DFT results

r²SCAN+rVV10 gives Hf_Ga at the 180° domain wall parallel to (21-30) in hexagonal wurtzite GaN (IDB* inversion domain boundary, kinks every 2½ unit cells, wall step by motion of these kinks, defect charge +1, 1 defect per 87 Å² of wall) a shortest bond of Hf (at its best place at the wall) of 2.01 Å, a Bader charge of Hf (at its best place at the wall) of 2.35 e, a shortest bond of Hf (in its preferred domain) of 2.03 Å and a Bader charge of Hf (in its preferred domain) of 2.35 e.
r2SCAN meta-GGA predicts that an In atom (bonded to 4 O and 2 H; to 5 O without the defect; 1.89 Å from the defect) at an O vacancy holding two H (charge 0; as two H on metals; the missing O was bonded to 3 In; nearest metals In at 1.9 Å, In at 2.2 Å, In at 2.3 Å, Zn at 2.9 Å and Zn at 3.2 Å) in amorphous oxide with a metal composition of In:Ga:Zn = 4:2:3 (remark: not checked against measurements; a learned potential made the glass; with the core hole its sign may differ) has an initial-state In 1s binding-energy shift (relative to its element's mean in the defect-free film) of 0.78 eV and an initial-state In 1s binding-energy shift (relative to the same atom without the defect) of 0.38 eV.
r²SCAN+rVV10 gives tetragonal (P42/nmc) ZrO2 with Lu on 3.12% of the cation sites and Nb on 3.12% of the cation sites (stress-free, one quasi-random Zr30LuNbO64 cell) a mean Bader charge of Lu of 2.24 e, a mean Bader charge of Zr of 2.70 e, a mean Bader charge of Nb of 2.84 e and a mean Bader charge of O of -1.34 e.
r2SCAN meta-GGA predicts that an In atom (bonded to 5 O; to 6 O without the defect; 2.92 Å from the defect) at interstitial H (charge +1; as a hydroxyl; nearest metals In at 2.4 Å, In at 2.7 Å, In at 2.8 Å, In at 2.9 Å and In at 3.3 Å) in amorphous indium zinc oxide with an atomic In:Zn ratio of 2:1 (remark: not checked against measurements; a learned potential made the glass; without the cell's charged background, about 0.2 eV higher per unit of positive charge; with the core hole its sign may differ) has an initial-state In 1s binding-energy shift (relative to its element's mean in the defect-free film) of -0.16 eV and an initial-state In 1s binding-energy shift (relative to the same atom without the defect) of 0.24 eV.
ωB97M-V/SMD//B3LYP-D4 with no outer waters predicts that aqueous [Ru(NH2OH)2(H2O)4]²⁺ (octahedral, singlet, ligand bound by 2 amine N, protonated at O on N ×2; ligand, in any protonation state: hydroxylamine) has a HOMO energy of -8.404 eV, a LUMO energy (may be a diffuse state) of 0.411 eV, a continuum solvation energy of -885.0 kJ/mol and a dipole moment (about the center of mass) of 5.16 D.
HSE06 hybrid DFT gives wurtzite AlN co-doped with Zn (12.5% of cation sites) and Hf (12.5% of cation sites) (zero pressure, one Al$_{36}$Zn$_6$Hf$_6$N$_{48}$ SQS) a longitudinal sound speed along c at open circuit of 7.98 km/s.
CCSD(T) with measured sublimation enthalpies gives Mo(CH$_2$CHCHCH$_2$)$_3$(g) + 12 H$_2$O$_2$(g) → Mo(s) + 12 CO$_2$(g) + 21 H$_2$(g) a reaction enthalpy at 298 K of -35.42 eV.
r²SCAN+rVV10 predicts that a Hf atom (in C6H18HfN3; bonded to 3 N, and to 2 O of the surface) of the adsorbed product of the step O-Hf(NEtMe)3* + NH3 → O-Hf(NH2)(NEtMe)2* + HNEtMe (earlier: Hf(NEtMe)4 binds at O-H and loses NEtMe as HNEtMe) on (101) surface of α-cristobalite SiO$_2$ with a single-silanol density of 4.9 nm⁻² (adsorbed at an areal density of 0.61/nm²) (remark: the product may have lower forms) has a shortest bond length Hf-N of 2.01 Å, a longest bond length Hf-N of 2.10 Å, a shortest bond length Hf-O (to the surface) of 1.98 Å, a longest bond length Hf-O (to the surface) of 2.53 Å and a height above the adsorbate-free surface's top heavy atom of 1.4 Å.
transition-state theory on PBEsol with r²SCAN+rVV10's prefactor gives a single Ag adatom on the Ag(100) surface (remark: the same calculation in r2SCAN+rVV10 missed its lab check on barriers) a rate per path of hopping in the easiest direction (25 °C) of 740 s⁻¹, a rate per path of hopping in the easiest direction (100 °C) of 61000 s⁻¹, a rate per path of hopping in the easiest direction (250 °C) of 9.3e+06 s⁻¹ and a rate per path of hopping in the easiest direction (400 °C) of 1.5e+08 s⁻¹.
transition-state theory on HSE06-D3(BJ)//r²SCAN+rVV10 predicts that H2O adsorbed on a full inhibitor layer of aniline (bound by aniline + OH* → C6H6N* + H2O; 4.2 per nm²) on Cu2O(100) with 5.6 bridging OH per nm² (a model of copper's native oxide) (1.43 nm² cell, gas at 10 Pa) (remark: r2SCAN+rVV10 missed its lab check on layers' densities and losses) has a log10 of the equilibrium fractional coverage by the intact molecule, ignoring reactions (250 °C) of -9.0.
transition-state theory on ωB97M-V//r²SCAN+rVV10 gives the reaction O-H* + Hf(MeCp)2Me2 → O-Hf(MeCp)Me2* + MeCpH (Hf(MeCp)2Me2 = dimethylbis(methylcyclopentadienyl)hafnium) on hydroxylated m-ZrO$_2$(-111) slab carrying 4.5 bridging OH per nm² (1.33 nm² periodic slab, gas held at 10 Pa) (remark: r2SCAN+rVV10 missed its lab check on sticking probabilities; a lower path may exist; with estimated vibrations) a log10 of the net rate per site in s⁻¹, ignoring competing reactions (150 °C) of -4.2, a log10 of the net rate per site in s⁻¹, ignoring competing reactions (250 °C) of -3.7, a log10 of the net rate per site in s⁻¹, ignoring competing reactions (350 °C) of -3.5 and a log10 of the net rate per site in s⁻¹, ignoring competing reactions (450 °C) of -3.3.
B3LYP-D4/C-PCM with no outer waters predicts that the aqueous species CrO$_2$(O$_2$)(OH)⁻ (roughly trigonal bipyramidal, singlet, ligand bound by 2 O; ligand, in any protonation state: peroxide) has a O-H bond length of the most positive H of 0.971 Å, a zero-point energy of 66.8 kJ/mol and a coordination number of Cr of 5.
ωB97X-D3(BJ) predicts that the product complex for the gas-phase ligand-exchange reaction IrCl₃ + Si₂H₆ → IrHCl₂ + SiH₃SiH₂Cl (triplet state) has a Ir-Cl distance (bond that the reaction breaks) of 2.70 Å, a Ir-Cl Mayer bond order (bond that the reaction breaks) of 0.18, a Si-H distance (bond that the reaction breaks) of 4.80 Å, a Si-H Mayer bond order (bond that the reaction breaks) of 0.00, a Ir-H distance (bond that the reaction forms) of 1.55 Å and a Ir-H Mayer bond order (bond that the reaction forms) of 0.94.
r²SCAN+rVV10 predicts that pseudomorphic Zn on Ir(100) (3 monolayers) has a work function of 4.60 eV, a shortest distance from the first layer to substrate Ir of 2.66 Å, a Bader charge per atom of the first layer of 0.30 e and a magnitude of the top layer's Hirshfeld spin moment per atom of 0.00 μB.
unimolecular rate theory on ωB97M(2)//PBE0-D3(BJ) predicts that gaseous Co(acac)2 (10 Pa in 100 Pa of N2, acac: acetylacetonate) (remark: the same calculation in ωB97M-V missed its lab check on main-group rates) has a log10 of an upper bound on the total one-step unimolecular decomposition rate in s⁻¹ (100 °C) of -21.0, a log10 of an upper bound on the total one-step unimolecular decomposition rate in s⁻¹ (200 °C) of -12.9, a log10 of an upper bound on the total one-step unimolecular decomposition rate in s⁻¹ (300 °C) of -8.0, a log10 of an upper bound on the total one-step unimolecular decomposition rate in s⁻¹ (400 °C) of -4.6 and a temperature at which an upper bound on the total one-step unimolecular decomposition rate reaches 0.01 s⁻¹ of 505 °C.
r²SCAN+rVV10 gives the reaction SiH3CH3(g) → SiH2CH3* + H* (dissociative adsorption) at two neighbouring top atoms (bare C and bare C) on 4H-SiC(000-1) that is otherwise covered with H (A = 0.98 nm² per surface cell) (remark: its electronic state is in doubt) a Bader charge of the reacting Si atom at the transition state of 2.67 e and a Bader charge of the reacting H atom at the transition state of -0.53 e.
r²SCAN+rVV10 gives bis(ethylbenzene)molybdenum adsorbed on amorphous Al2O3 with 7.2 OH per nm² (2.22 nm² cell) (remark: one patch of a glass that a learned potential made; the slab has a lower form) a shortest distance from the molecule's H to the surface's Al of 2.77 Å and a net Bader charge of the adsorbed molecule of 0.02 e.
DFT (PBEsol) predicts that anatase TiO2 with 1 La for Ti and 1 V for Ti in 8 formula units (lowest arrangement found, stress-free, space group P1, the ideal anatase cell's axes a ≤ b) (remark: not checked against measurements; functionals give different space groups; the cell is polar, so this may be a frozen ferroelectric's response; includes local shifts around the defects) has an ionic polarization from formal charges of 8.3 μC/cm².
r2SCAN meta-GGA predicts that a Ga atom (bonded to 5 O; to 4 O without the defect; 3.92 Å from the defect) at an O vacancy holding one H (charge -1; as H on metal; the missing O was bonded to 1 In, 1 Ga and 1 Zn; nearest metals Zn at 1.5 Å, Ga at 1.6 Å, In at 2.4 Å, Ga at 3.1 Å and Zn at 3.3 Å) in amorphous oxide with a metal composition of In:Ga:Zn = 1:3:2 (remark: such values missed their lab check; a learned potential made the glass; the structure isn't a minimum in HSE06; metals trap two of the electrons, and in HSE06 such forms are almost never as stable as charge +1; the sign means little, as η is near 1) has a quadrupole coupling C_Q of ⁷¹Ga of 8.9 MHz and a field-gradient asymmetry η of 0.91.
optB88-vdW//rev-vdW-DF2 predicts that an adlayer of atomic N on Al-terminated θ-CuAl2(001) (1.46 nm² cell) (remark: not checked against measurements; the surface itself rearranges) has a mean formation energy per adsorbate (10.9 per nm², against N2(g)) of -1.94 eV and a mean formation energy per adsorbate (13.7 per nm², against N2(g)) of -1.69 eV.
transition-state theory on optB88-vdW//r²SCAN+rVV10 (no better than guessing on published processes) predicts that the initial uptake of dicarbonyl(methylcyclopentadienyl)(nitrosyl)molybdenum after the inhibitor bis(dimethylamino)dimethylsilane (100 Pa; a layer with a one-molecule gap in each cell wherever it stays) on bare Mo(110) versus amorphous Si$_3$N$_4$ with 4.3 NH$_2$ and 4.3 NH per nm² (precursor pressure at the surface 10 Pa) (remark: r2SCAN+rVV10 missed its lab check on sticking probabilities; first steps on ideal surfaces, not a film's selectivity; one patch of a glass that a learned potential made; the slab has a lower form; this approach missed its lab check on selectivity; uptake on Mo(110) may be too high) has a log10 of the uptake rate on Mo(110) over that on Si3N4 (150 °C) of 9.8, a log10 of the uptake rate on Mo(110) over that on Si3N4 (250 °C) of 9.0 and a log10 of the uptake rate on Mo(110) over that on Si3N4 (350 °C) of 8.4.
r2SCAN meta-GGA predicts that Mg2Ir5BeB2 (space group P4/mbm) (r2SCAN structure) has a product ρλ of resistivity and mean free path (constant mean free path, along a) of 21.1 ×10⁻¹⁶ Ω m², a product ρλ of resistivity and mean free path (constant mean free path, along c) of 6.66 ×10⁻¹⁶ Ω m² and a product ρλ of resistivity and mean free path (constant mean free path, from the conductivity's mean over directions) of 12.2 ×10⁻¹⁶ Ω m².
r²SCAN+rVV10 predicts that single Sb atom on free-standing monolayer 1H-WSe$_2$ with a V_WSe6 vacancy complex (one W and its six Se neighbours missing) (as adsorbed) has a Bader charge of Sb of -0.37 e, a Hirshfeld moment of Sb of 0.02 μB, a net spin moment of 1 μB and a shortest Sb-W distance of 2.97 Å.
rev-vdW-DF2 gives CH$_3$C(O)CCHC(CCH)CH(CH)CH$_2$* + O* → CH$_3$C(O)CCHC(CCH)CH(C)CH$_2$* + OH* on Ru(10-15) (remark: this method missed its lab check) an activation barrier from the separately adsorbed reactants of 1.48 eV.
r²SCAN+rVV10 gives a perovskite-type SrTiO$_3$/SrSnO$_3$ superlattice with (111) interfaces (3/1 cation-layer stacking, stress-free) (remark: not checked against measurements) an energy relative to 0.75 perovskite SrTiO3 + 0.25 perovskite SrSnO3 of 34.6 meV per formula unit.
ωB97X-D3(BJ) predicts that the gas-phase ligand exchange Rh(C2H4)2Cp + AlH3 → RhH(C2H4)2 + AlH2Cp has a transition-state entropy at 298 K and 1 bar (relative to the separated reactants, singlet path, step 1 of 2) of -166.7 J/(mol K) and a zero-point contribution to the transition-state enthalpy (relative to the separated reactants, singlet path, step 1 of 2) of 6.4 kJ/mol.
ωB97X-D3(BJ) predicts that gaseous ScMe2(OH) (name: hydroxodimethylscandium) has a Hirshfeld charge on the Sc atom of 0.82 e, a Hirshfeld charge on each methyl ligand of -0.28 e and a Hirshfeld charge on the hydroxo ligand of -0.27 e.
ωB97M-V//PBE0-D3(BJ) gives the gas-phase reaction Ca(Me-amd)2 → Ca(Me-amd) + Me-amd (Me-amd: N,N'-dimethylacetamidinato) (remark: not checked against measurements) a bond dissociation enthalpy at 298 K of 426.7 kJ/mol, a Gibbs energy of reaction at 298 K and 1 bar of 370 kJ/mol, a Gibbs energy of reaction at 500 K and 1 bar of 328 kJ/mol and a Gibbs energy of reaction at 700 K and 1 bar of 288 kJ/mol.
HISS gives vacant N site near the boundary between Al$_2$O$_3$ and Al$_{0.25}$Ga$_{0.75}$N(0001) (z = 1.5 Å into the Al$_{0.25}$Ga$_{0.75}$N from interface 1, Al$_{0.25}$Ga$_{0.75}$N Ga face (0001) against Al$_2$O$_3$, coordinated by 1 Al and 3 Ga) (remark: one site in one model; the defect moves or rebonds away from this site; the same calculation in HSE06 missed its lab check) a transition level above valence band of Al0.25Ga0.75N (+1/-1) of 4.33 eV.
HSE06 hybrid DFT gives an O vacancy with 2 Al in place of Hf and Zr beside it near the interface of orthorhombic Hf0.5Zr0.5O2(100) on amorphous SiO2 (in o-Hf$_{0.5}$Zr$_{0.5}$O$_2$, 0.3 Å away from interface 1) (remark: one site in one model) a net spin moment (charge state +1) of 1 μB and a largest Hirshfeld spin of one atom, on O (charge state +1) of 0.56 μB.
r²SCAN+rVV10 predicts that polar orthorhombic (Pca21) HfO2 with Yb on 18.8% of the cation sites and compensating vacancies on 4.69% of the O sites (stress-free, one quasi-random Hf26Yb6O61 cell) (remark: the polar phase is strongly distorted; a more distorted form of the stress-free polar phase is lower) has a mean Bader charge of Yb of 2.21 e, a mean Bader charge of Hf of 2.72 e and a mean Bader charge of O of -1.38 e.
r2SCAN meta-GGA predicts that a Li substitutional on Ga in hexagonal gallium nitride (M$_{tot}$ = 2 μ_B at q = 0, M$_{tot}$ = 1 μ_B at q = -1) (remark: such energies were too low in their lab check) has a vertical emission energy if radiative (electron capture at charge 0) of 1.85 eV and a vertical photoionization energy (hole release from charge 0) of 0.52 eV.